DFT results

[LDA on r2SCAN+rVV10 geometries] brookite TiO2(100) (Pbca, free-standing slab, 6 cation layers), indexed with a = 9.2 Å, b = 5.4 Å, c = 5.1 Å, coverage of 1 HF per 28 Å² on each surface (remark: not checked against measurements; sensitive to the arrangement of H): absolute vacuum-level difference between the two surfaces = 0.00 eV
[PBEsol on r2SCAN+rVV10 geometries] freestanding Al2O3 thin film with (001) surfaces and 6 cation layers derived from the bulk θ structure (C2/m), Miller indices referred to a 11.8 × 2.9 × 5.6 Å cell, 2×1 surface cell, 1 NH3 adsorbed per 34 Å² cell on each surface (remark: not checked against measurements; sensitive to the arrangement of H): absolute vacuum-level difference between the two surfaces = 0.00 eV
[HSE06 on r2SCAN+rVV10 geometries] slab model of the tetragonal HfO2 (001) surface (P42/nmc, free-standing, 6 cation layers), indexed with a = 3.6 Å, b = 3.6 Å, c = 5.2 Å, coverage of 3 H2O per 25 Å² on each surface (remark: not checked against measurements; the film left that phase as it relaxed, and what it became depends on the search; some molecules are loosely bound and turn easily; sensitive to the arrangement of H): absolute vacuum-level difference between the two surfaces = 0.04 eV
[PBEsol on r2SCAN+rVV10 geometries] slab model of the antipolar orthorhombic Pbca ZrO2 (211) surface (free-standing, 5 cation layers), indexed with a = 10.1 Å, b = 5.3 Å, c = 5.1 Å, coverage of 8 H2O per 91 Å² on each surface (remark: not checked against measurements; some molecules are loosely bound and turn easily; sensitive to the arrangement of H): absolute vacuum-level difference between the two surfaces = 0.00 eV
[PBEsol on r2SCAN+rVV10 geometries] slab model of the tetragonal Hf0.5Zr0.5O2 (001) surface (P42/nmc, free-standing, 6 cation layers), cations ordered in alternating Hf and Zr planes, 1 H2O added to each face of the 26 Å² surface cell, Miller indices for a 3.6 × 3.6 × 5.2 Å cell (remark: not checked against measurements; the film left that phase as it relaxed, and what it became depends on the search; sensitive to the arrangement of H): absolute vacuum-level difference between the two surfaces = 0.18 eV
[r2SCAN on r2SCAN+rVV10 geometries] (11-20) slab in vacuum with 10 cation layers cleaved from bulk wurtzite GaN (space group P6_3mc), H2O coverage of 4 per 29 Å² on each side (remark: not checked against measurements; some molecules are loosely bound and turn easily; sensitive to the arrangement of H): absolute vacuum-level difference between the two surfaces = 0.01 eV
[r2SCAN+rVV10] β-Ga2O3 film (C2/m phase, (100) orientation, free-standing, 6 cation layers), Miller indices referred to a 12.2 × 3.0 × 5.8 Å cell, 2×1 surface cell, 2 NH3 adsorbed per 35 Å² cell on each surface (remark: not checked against measurements; some molecules are loosely bound and turn easily; sensitive to the arrangement of H): absolute vacuum-level difference between the two surfaces = 0.00 eV, change in ionization potential relative to the bare film (from the bulk VBM, averaged over both surfaces) = -2.14 eV